Compound; Space group; Functional; Calculated Eg (freestanding monolayer) [eV]
orthorhombic Tl2IBr; #51; r2SCAN+rVV10; 2.27
monoclinic KBi(IO3)4; #9; r2SCAN+rVV10; 3.59
rhombohedral yttrium iodide; #148; r2SCAN+rVV10; 3.35